Computed values

r2SCAN+rVV10//rev-vdW-DF2 predicts that adsorbed CH$_3$CH$_2$C on Ir(211) (remark: the same calculation in rev-vdW-DF2 missed its lab check) has a ΔE$_{form}$ (ref. CH$_4$(g) and H$_2$(g)) of 1.37 eV.

optB88-vdW//rev-vdW-DF2 gives adsorbed CCCHO on Ru(10$\bar{1}$5) (remark: the same calculation in rev-vdW-DF2 missed its lab check) a ΔE$_{form}$ with CH$_4$, H$_2$O and H$_2$ gases as the energy reference of 3.06 eV.